{"formula": "Br4ICl3", "sg": "Imm2", "xc": "rev-vdW-DF2", "K0 [GPa]": 12}
{"formula": "NiZn13(110) slab", "sg": "C2/m", "case": "d_slab = 12.0 Å", "xc": "BEEF-vdW", "vacuum work function [eV]": 4.63}
{"formula": "Zn7Se5Te2", "sg": "R3m", "xc": "mBEEF", "computed widest band gap in the vicinity of the Fermi level [eV]": 1.132, "computed E_gap (HOMO-LUMO) [eV]": 1.132}
{"formula": "Hf3W3C4Si2", "sg": "P3m1", "xc": "DFT-PBEsol", "elastic constant C33 [GPa]": 354.2, "elastic constant C44 [GPa]": 188.9, "ν (Hill average)": 0.292}
{"formula": "Cu2HgSiSSe3", "sg": "Cm", "xc": "DFT-PBEsol", "lowest Γ-point phonon frequency excluding acoustic modes (imaginary reported as negative) [1/cm]": 34.20}
{"formula": "ZrCu5Al7", "sg": "C2", "case": "neutral copper vacancy (next to 7 Al and 3 Cu), pure-element reservoirs, 26-atom supercell", "xc": "DFT-r2SCAN", "E_f [eV]": 1.07}
{"formula": "AgCu2VSe4", "sg": "P-42m", "case": "neutral silver vacancy, pure-element reservoirs, 32-atom supercell", "xc": "SevenNet-0 (machine-learned potential)", "E_f [eV]": 0.22}
{"formula": "AsSeCl", "case": "neutral chlorine vacancy in a sheet, simulation box of 36 atoms", "xc": "TASK", "remark": "doubtful", "electron affinity [eV]": 4.76}
{"formula": "CuBiO2", "sg": "P-1", "case": "nickel replacing copper (site 2 of 2), sublattice concentration 1/6", "xc": "DFT-PBEsol", "remark": "doubtful: it relaxed to a cell whose proportions differ from the given one's by over 8%", "substitution energy E_sub [eV]": 0.72}
{"formula": "Mn3ZnF8", "sg": "C222", "case": "neutral fluorine vacancy (site 1 of 3), simulation box of 36 atoms", "xc": "DFT-HSE06", "remark": "not the ground state", "avg. 1NN radial relaxation around the defect (+ outward, − inward) [Å]": -0.069, "largest host-atom relaxation distance [Å]": 0.225}
{"formula": "SrLaRu2Ge2", "sg": "P4mm", "case": "Hf substituting for La, 1 in 4", "xc": "BEEF-vdW", "substitution energy E_sub [eV]": 0.99}
{"formula": "ScIn2Al3N6", "sg": "Cm", "case": "cadmium replacing aluminum (site 2 of 3), sublattice concentration 1/9", "xc": "DFT-HSE06", "remark": "doubtful: it includes the strain energy of another functional's geometry", "substitution energy E_sub [eV]": 6.11}
{"formula": "MnNiSn(110) slab", "sg": "F-43m", "case": "d_slab = 8.2 Å", "xc": "r2SCAN+rVV10", "DOS within ~0.2 eV of EF [states/eV per atom]": 0.431, "largest local spin magnetic moment μ_spin [μB]": 4.105}
{"formula": "HfSnS4", "sg": "Imma", "xc": "DFT-r2SCAN", "formation energy from the elements [eV per atom]": -1.10}
{"formula": "Mg3Ir2PdIn3(10-10) slab", "sg": "P-62m", "case": "d_slab = 19.9 Å", "xc": "r2SCAN-L", "vacuum work function [eV]": 4.09}
{"formula": "AgCu(110) slab", "sg": "P4/mmm", "case": "d_slab = 8.2 Å", "xc": "r2SCAN+D4", "remark": "doubtful", "DOS within ~0.2 eV of EF [states/eV per atom]": 0.315}
{"formula": "NaIrS2", "sg": "P-3m1", "case": "neutral Ir vacancy, 36-atom cell, from the pure elements", "xc": "DFT-r2SCAN", "E_f [eV]": 2.65}
{"formula": "GdO2", "sg": "C2/m", "case": "(010) surface, 3.9 Å film", "xc": "DFT-r2SCAN", "largest local spin magnetic moment μ_spin [μB]": 6.873}
{"formula": "Y8Ag2Ga", "sg": "C2/m", "case": "(100) surface, 8.4 Å film", "xc": "DFT (LDA)", "vacuum work function [eV]": 2.77}
{"formula": "SrCaMnO4", "sg": "I4mm", "xc": "optB88-vdW", "largest local spin magnetic moment μ_spin [μB]": 2.407}
{"formula": "CsPbInCl6", "sg": "P312", "case": "tin replacing indium, Sn doping level: 25%", "xc": "GW (G0W0 from r2SCAN)", "remark": "doubtful", "computed widest band gap in the vicinity of the Fermi level [eV]": 2.326}
{"formula": "SrGe2O5", "sg": "C2/c", "case": "Rb substituting for Sr, 1 in 4", "xc": "DFT-HSE06", "remark": "doubtful", "computed widest band gap in the vicinity of the Fermi level [eV]": 2.099}
{"formula": "Mg2SnGe3O6", "sg": "Cm", "xc": "r2SCANh", "computed bandgap [eV]": 2.66}
{"formula": "Fe4Ni5", "case": "thin (100)-oriented layer, t_film ≈ 11 Å, surface ∥ parent {110}_cubic", "xc": "DFT-HSE06", "remark": "doubtful: the run may have ended in a false, metastable or unconverged electronic or spin state", "vacuum work function [eV]": 4.08}
{"formula": "Ti4SnN2O(11-20) slab", "sg": "P-6m2", "case": "d_slab = 7.6 Å", "xc": "DFT-HSE06", "remark": "doubtful: it includes the strain energy of another functional's geometry", "E_surf [J/m^2]": 1.75}
{"formula": "AuSn5P4", "sg": "I4/mmm", "xc": "DFT-PBEsol", "unit-cell parameter a [Å]": 3.924, "lattice parameter c [Å]": 27.67, "density [g/cm^3]": 7.129, "average nearest-neighbour interatomic distance [Å]": 2.725, "minimum distance between any two atoms [Å]": 2.704}
{"formula": "IrCo", "sg": "P-6m2", "case": "(11-20) surface, 4.0 Å film", "xc": "DFT-r2SCAN", "remark": "doubtful: the run may have ended in a false, metastable or unconverged electronic or spin state", "magnetic moment [μB per atom]": 1.25}
{"formula": "HfRh3Ge2", "sg": "P63/mmc", "xc": "DFT-r2SCAN", "formation energy from the elements [eV per atom]": -0.78}
{"formula": "B11 TiAu", "xc": "DFT (LDA)", "DOS within ~0.4 eV of EF [states/eV per atom]": 0.613}
{"formula": "V5InC2", "sg": "Immm", "xc": "DFT-HSE06", "DOS within ~0.4 eV of EF [states/eV per atom]": 0.369}
{"formula": "TbNi2Ge2", "sg": "I4/mmm", "xc": "DFT-HSE06", "DOS within ~0.2 eV of EF [states/eV per atom]": 1.067, "spin polarisation in the vicinity of the Fermi level [%]": -61.80, "largest local spin magnetic moment μ_spin [μB]": 6.098}
{"formula": "CuCo3Al2", "sg": "P4/mmm", "xc": "DFT-r2SCAN", "DOS within ~0.4 eV of EF [states/eV per atom]": 0.713, "spin polarisation in the vicinity of the Fermi level [%]": -59.36, "largest local spin magnetic moment μ_spin [μB]": 1.164}